First-principles data

r2SCAN+U gives FeCsSiO$_4$ [F-43m] a volumetric mass density of 3.60 g/cm^3.
r2SCAN meta-GGA predicts that cubic Na3PSe4 [I-43m] has a heat of formation of -0.91 eV atom⁻¹.
r2SCAN+U predicts that MnNaSbO$_4$ [P4/nmm] has a volumetric mass density of 4.84 g/cm^3 and a decomposition energy (negative if stable) of 146 meV per atom.
r2SCAN meta-GGA gives Ti$_3$BeCs$_2$O$_8$ [P-4m2] a heat of formation of -2.97 eV atom⁻¹.